Cs2SeBr2Cl4 in I4/mmm by r2SCAN+rVV10 -> VB1–VB2 splitting 0.44 eV
Ce<sub>2</sub>H<sub>2</sub>BrCl<sub>3</sub> in P3m1, No. 156 by r2SCAN+rVV10 -> Bader volume averaged over Ce sites 18.9 Å³, Bader volume averaged over H sites 7.9 Å³, Bader volume averaged over Br sites 34.9 Å³, Bader volume averaged over Cl sites 30.4 Å³
IrPt2Cu in R-3m by r2SCAN meta-GGA -> Bader volume averaged over Ir sites 14.7 Å³, Bader volume averaged over Pt sites 15.6 Å³, Bader volume averaged over Cu sites 10.9 Å³
SrLa3Pd8 in R3m by r2SCAN meta-GGA -> σ<sub>abs</sub>/V for a small spherical nanoparticle in water at λ = 400–700 nm 14 μm²/μm³, σ<sub>abs</sub>/V for a small spherical nanoparticle in water at λ = 700–1350 nm 5.3 μm²/μm³